Computed values

## sodium sulfate-III
r2SCAN meta-GGA results
high-frequency dielectric constant: 2.22
wavenumber of the softest optical phonon: 28 cm⁻¹
highest Γ-point phonon frequency including LO–TO splitting: 1224 cm⁻¹
in-phase vibration frequency of Na and its periodic replicas: 193 cm⁻¹

## perovskite YGaO3
r2SCAN meta-GGA results
high-frequency dielectric constant: 4.20
minimum optical phonon frequency at q = 0: 109 cm⁻¹
highest Γ-point phonon frequency including LO–TO splitting: 676 cm⁻¹